First-principles data

3C-SiC [F-43m], B on Si's site next to C on Si's site, 3C polytype, charge 0, spin 1/2, about Cs symmetry, nucleus: C with 4 Si at 1.88 to 1.89 Å, 2.94 Å from the atom with the most spin, mean of 2 alike / r2SCAN on HSE06 geometries (remark: in a test radical the isotropic part was over 25% off the all-electron value) / ¹³C Fermi contact term a 16.7 MHz / b(¹³C) (where A∥ = a + 2b) 4.29 MHz
gas-phase ligand-exchange reaction SnH₂Cl₂ + BH₃ → SnH₃Cl + BH₂Cl / transition-state theory with Eckart tunneling on PBE0-D3(BJ)//ωB97X-D3(BJ) (remark: not checked against measurements; overstated, as the saddle lies below the reactants) / log10 of the bimolecular rate constant in cm³/(molecule·s) at 100 °C (high-pressure limit) -11.7 / log10 of the bimolecular rate constant in cm³/(molecule·s) at 200 °C (high-pressure limit) -12.0 / log10 of the bimolecular rate constant in cm³/(molecule·s) at 300 °C (high-pressure limit) -12.2 / log10 of the bimolecular rate constant in cm³/(molecule·s) at 400 °C (high-pressure limit) -12.3